{"compound": "Ba4Bi2Se", "space_group": "I-42d", "method": "r2SCAN+rVV10", "enthalpy of formation [eV atom⁻¹]": -1.53}
{"compound": "Ta₃WSiB₄", "space_group": "Pmmn, #59", "method": "r2SCAN", "enthalpy of formation [eV atom⁻¹]": -0.64}
{"compound": "ZrTiN2", "space_group": "R-3m", "method": "r2SCAN", "enthalpy of formation [eV atom⁻¹]": -1.89}
{"compound": "La6MoSb2", "space_group": "P-62m", "method": "r2SCAN", "enthalpy of formation [eV atom⁻¹]": -0.60}
{"compound": "CdTe₂", "space_group": "Pa3̄, #205", "method": "r2SCAN+rVV10", "enthalpy of formation [eV atom⁻¹]": -0.31}
{"compound": "Hg₂(HF)(OH)₂F₂", "space_group": "P2₁, #4", "method": "r2SCAN+rVV10", "enthalpy of formation [eV atom⁻¹]": -1.26}
{"compound": "Sr₆Mn₂TiGe₃O₁₈", "space_group": "P3̄m1, #164", "method": "r2SCAN", "enthalpy of formation [eV atom⁻¹]": -2.67}
{"compound": "Cd₆ZnSb₂Te₄", "space_group": "C2/c, #15", "method": "r2SCAN+rVV10", "enthalpy of formation [eV atom⁻¹]": -0.32}
{"compound": "TaVO₄", "space_group": "I4₁md, #109", "method": "r2SCAN+U", "enthalpy of formation [eV atom⁻¹]": -2.96}
{"compound": "Sr3Zr2O6", "space_group": "Cmc21", "method": "r2SCAN", "enthalpy of formation [eV atom⁻¹]": -3.16}
{"compound": "MoZn₂Al₅", "space_group": "P3, #143", "method": "r2SCAN", "enthalpy of formation [eV atom⁻¹]": -0.16}
{"compound": "NiAgAl", "space_group": "P4mm", "method": "r2SCAN", "enthalpy of formation [eV atom⁻¹]": -0.38}
{"compound": "CuZn₂BS₄", "space_group": "I4̄2m, #121", "method": "HSE06", "enthalpy of formation [eV atom⁻¹]": -0.70}
{"compound": "YAgOTe", "space_group": "P4/nmm, #129", "method": "r2SCAN", "enthalpy of formation [eV atom⁻¹]": -2.04}
{"compound": "Sr₂CoCrO₈", "space_group": "P1̄, #2", "method": "r2SCAN", "enthalpy of formation [eV atom⁻¹]": -2.01}
{"compound": "RaTm₂Se₄", "space_group": "Pnma, #62", "method": "r2SCAN", "enthalpy of formation [eV atom⁻¹]": -2.25}